With DFT (r2SCAN), we obtain for Ca3Mg6Sb2PAs3 (space group P31m) a hole mass (harmonic mean over directions) of 0.296 m_e and an energy of mixing from CaMg2PAs and CaMg2SbAs in the P3m1 structure of 3.882 meV/atom.
With evGW0@r2SCAN, we obtain for the Mg_Cd^{0} defect (site 2 of 5) in triclinic MgCd5HgTe7 (space group No. 1) (28-atom supercell) a theoretical widest gap near the Fermi level of 1.596 eV and a theoretical gap between filled and empty levels of 1.596 eV.
With DFT (r2SCAN), we obtain for a slab cut parallel to the (110) plane of La2AgCu (with a thickness of about 8 Å) a work function of 2.95 eV.
With SOGGA, we obtain for rhombohedral Ti3Nb3Pt2 (space group No. 155) an energy of formation of -0.60 eV per atom.
With PET-OMAD-S (machine-learned potential), we obtain for orthorhombic WMoGe4 (space group No. 65) an energy of formation of -0.14 eV per atom.
With optB88-vdW, we obtain for cubic CaAuAgIn (space group No. 216) a density of states within about 0.2 eV of the Fermi level of 0.400 states/eV per atom and a mean Fermi velocity of 8.671 10⁵ m/s.
Calculations on the Al_Ge defect in cubic V7Ge (space group No. 200) (1 of 4 replaced) with MS0 yield a density of states within about 0.4 eV of the Fermi level of 1.064 states/eV per atom.
With DFT (r2SCAN), we obtain for the Si_Sn^{0} defect in orthorhombic SnSi5 (space group No. 36) (36-atom cell, Si-rich growth conditions) a defect formation energy of 0.73 eV.
Calculations on trigonal Pd2CuAl3(11-20) surface (space group No. 164) (8.5 Å thick film) with DFT (r2SCAN) yield a mean distance to the nearest neighbour of 2.554 Å, a distance between the film's outermost nuclei of 6.474 Å and a shortest distance between two atoms of 2.512 Å.
Calculations on rhombohedral Pt2NiSi4(11-20) surface (space group No. 166) (9.4 Å thick film) with HISS yield a theoretical band gap of 0.00 eV.
Calculations on a 2D sheet of CoC4N2H4Cl2 with DFT (r2SCAN) yield a largest spin moment on one atom of 2.600 μB.
Calculations on monoclinic Al5As3Sb2(010) surface (space group No. 8) (8.3 Å thick film) with PET-OMat-S+D3(BJ) (machine-learned potential) yield a surface energy of 0.83 J/m².
With SOGGA, we obtain for tetragonal Y2ScCu3(101) surface (space group No. 123) (9.6 Å thick film) a theoretical band gap of 0.00 eV.
With vdW-DF2, we obtain for monoclinic MgMnF4(001) surface (space group No. 15) (7.3 Å thick film) an electron affinity of 4.31 eV.
Calculations on tetragonal BaGa (space group No. 139) with rVV10+SOC yield a density of states within about 0.2 eV of the Fermi level of 0.813 states/eV per atom.
Calculations on triclinic ZnAl2SeTe3 (space group No. 1) with DFT (PBEsol) yield a static permittivity of 10.7.
With DFT (r2SCAN), we obtain for P substituting for O (site 1 of 2) in Sc2CoSnO6 (space group R3) (1 in 24) a lattice constant a of 5.382 Å, a lattice constant c of 14.35 Å, a mean distance from the doped site to its 4 nearest neighbours of 2.380 Å and a change in volume per atom of 2.953 %.
With hybrid DFT (HSE06), we obtain for trigonal Ga4Al2P5As (space group No. 156) a theoretical widest gap near the Fermi level of 2.039 eV and a theoretical gap between filled and empty levels of 2.039 eV.
With hybrid DFT (HSE06), we obtain for hexagonal Zr3Ir2RhIn3 (space group No. 189) (remark: doubtful: the average over energy may be far from the value at the Fermi level itself, and can even change the other way) a density of states within about 0.4 eV of the Fermi level of 0.248 states/eV per atom.
With B3LYP, we obtain for a neutral In vacancy (site 2 of 4) in In4AlN5 (space group Cm) (30-atom cell) a theoretical widest gap near the Fermi level of 0.762 eV, a theoretical gap between filled and empty levels of 0.762 eV, a net spin moment of the cell of 3 μB and a largest spin moment on one atom of 0.697 μB.
With r2SCAN+rVV10, we obtain for the S_O defect in monoclinic K2H2MnOF5 (space group No. 11) (1 of 4 replaced) (remark: not the ground state) a net spin moment of the cell of 16 μB and a largest spin moment on one atom of 3.434 μB.
Calculations on the (001) surface of Ti4GaS8 (space group F-43m) (9.8 Å film) with DFT (PBEsol) yield a work function of 4.92 eV.
With hybrid DFT (HSE06), we obtain for tetragonal FePt2 (space group No. 139) a net moment of 1.35 μB per atom.
With hybrid DFT (HSE06), we obtain for the (110) surface of TaCoCuAl (space group P4mm) (4.0 Å film) (remark: doubtful: it includes the strain energy of another functional's geometry) a surface energy of 2.02 J/m².
Calculations on orthorhombic MoSiGe (space group No. 65) with DFT (PBEsol) yield a volume of 14.1 Å³ per atom.
With r2SCAN-L, we obtain for orthorhombic SrZn(001) surface (space group No. 62) (6.2 Å thick film) (remark: doubtful) a density of states within about 0.2 eV of the Fermi level of 0.762 states/eV per atom.
With hybrid DFT (HSE06), we obtain for a neutral Si vacancy (site 1 of 2) in RuNi3Si8 (space group Fmmm) (24-atom cell, from the pure elements) (remark: doubtful: it includes the strain energy of another functional's geometry) a defect formation energy of 1.98 eV.
With hybrid DFT (HSE06), we obtain for the Bi_Nb defect in monoclinic fergusonite lutetium niobate (1 of 4 replaced) a theoretical widest gap near the Fermi level of 3.791 eV and a theoretical gap between filled and empty levels of 3.791 eV.
With DFT (PBEsol), we obtain for trigonal RhCu2(0001) surface (space group No. 164) (18.8 Å thick film) a surface energy of 1.86 J/m².
With optPBE-vdW, we obtain for the Co_Al defect in L10 titanium aluminide (1 of 16 replaced) a substitution energy of 0.49 eV.
With r2SCAN+rVV10, we obtain for tetragonal Zr4Al(001) surface (space group No. 87) (8.5 Å thick film) a work function of 3.79 eV.
With rev-vdW-DF2, we obtain for the V_Se^{0} defect (4-fold site) in tetragonal Co9Se8 (space group No. 139) (34-atom cell, Se-rich growth conditions) (remark: doubtful: it includes the strain energy of another functional's geometry) a defect formation energy of 3.46 eV.